Computed values

r2SCAN shifted to the HSE06 gap gives tetragonal Na₅CuO₂Se in P4/mmm, tetragonal a static refractive index n(0) of 1.79, an electronic part of the relative permittivity (εel) of 3.22, a n at 589 nm of 1.86, a long-wavelength refractive-index anisotropy of 0.017, a 589 nm birefringence of 0.013 and a νd of 15.
r2SCAN+rVV10 shifted to the HSE06 gap predicts that triclinic C₂₁H₁₆O₂S in P1, triclinic has a static refractive index n(0) of 1.82, an electronic part of the relative permittivity (εel) of 3.31, a n at 589 nm of 1.87, a long-wavelength refractive-index anisotropy of 0.236, a 589 nm birefringence of 0.260 and a νd of 21.
r2SCAN+rVV10 shifted to the HSE06 gap predicts that RbLiIrCl6 in P312 has a static refractive index n(0) of 2.06, an electronic part of the relative permittivity (εel) of 4.24, a n at 589 nm of 1.72, a long-wavelength refractive-index anisotropy of 0.377, a 589 nm birefringence of 0.467 and an optical absorption edge at 1 μm⁻¹ (direct transitions only) of 1.27 eV.
r2SCAN shifted to the HSE06 gap predicts that K2CeAs2O6 in P-3m1 has a static refractive index n(0) of 1.86, an electronic part of the relative permittivity (εel) of 3.45, a n at 589 nm of 1.94, a long-wavelength refractive-index anisotropy of 0.149, a 589 nm birefringence of 0.186 and a νd of 11.
r2SCAN+U shifted to the HSE06 gap gives orthorhombic Li₂MnBr₄ in Cmmm, orthorhombic a static refractive index n(0) of 1.85, an electronic part of the relative permittivity (εel) of 3.43, a n at 589 nm of 1.89, a long-wavelength refractive-index anisotropy of 0.018, a 589 nm birefringence of 0.021 and a νd of 34.
r2SCAN+rVV10 shifted to the HSE06 gap predicts that orthorhombic Rb₂LiYSb₂ in Ibam, orthorhombic has a static refractive index n(0) of 2.54, an electronic part of the relative permittivity (εel) of 6.46, a n at 589 nm of 3.26, a long-wavelength refractive-index anisotropy of 0.200, a 589 nm birefringence of 0.878 and an optical absorption edge at 1 μm⁻¹ (direct transitions only) of 2.12 eV.
r2SCAN+rVV10 shifted to the HSE06 gap gives monoclinic BaCuSbTe₃ in P2₁/m, monoclinic a static refractive index n(0) of 3.48, an electronic part of the relative permittivity (εel) of 12.1, a n at 589 nm of 4.57, a long-wavelength refractive-index anisotropy of 0.263, a 589 nm birefringence of 0.887 and an optical absorption edge at 1 μm⁻¹ (direct transitions only) of 1.51 eV.
r2SCAN+rVV10 shifted to the HSE06 gap gives monoclinic Fr₃RhCl₆ in C2/m, monoclinic a static refractive index n(0) of 1.78, an electronic part of the relative permittivity (εel) of 3.18, a n at 589 nm of 1.82, a long-wavelength refractive-index anisotropy of 0.013, a 589 nm birefringence of 0.016 and a νd of 27.